Crystal & Case & Functional & Remark & Intrinsic-atomic-orbital (IAO) charge of Si (ground state) [e] \\
\hline
SiO$_{2}$ layer on the (111) surface of silicon & Si atom (bonded to 1 H at 1.71 Å and 4 Si at 2.35 to 2.54 Å; bonded to the added H; 3.6 Å into the Si from the interface) at interstitial H (charge -1; 3.0 Å into the Si from the interface) in a stack & hybrid DFT (HSE06) & one small model of the interface & 0.08 \\